Computed values

Randomly placed Ar atoms on Si sites in TiSi2 (Fddd) (2.9 per 100 lattice sites, or 4% of the Si sites) was studied in PBEsol, where its shortest Ar–Ar distance equals 2.61 Å, its closest Ar···Ti contact equals 2.38 Å, its closest Ar···Si contact equals 2.69 Å, its shortest Ti–Ti distance equals 3.02 Å, its closest Ti···Si contact equals 2.46 Å and its shortest Si–Si distance equals 2.36 Å.